First-principles data

compound  space group  case  method  result
CrMoSi2  P21  -1.6% biaxial strain in the (001) plane  GGA-PBEsol  DOS within ~0.2 eV of E_F 0.884 states/eV per atom; strain energy per atom 9.060 meV per atom; average of the two in-plane principal stresses (tension taken as positive) -6.974 GPa
C3Si5  Cm  -  r²SCAN  volume 12.7 Å³/atom
Ca2Si (dicalcium silicide)  Fm-3m  -  BLYP+D3(BJ)  volume 28.8 Å³/atom
Al4N6ScY  Cm  on the lattice of YScGa4N6  r²SCAN  calculated bandgap energy 3.04 eV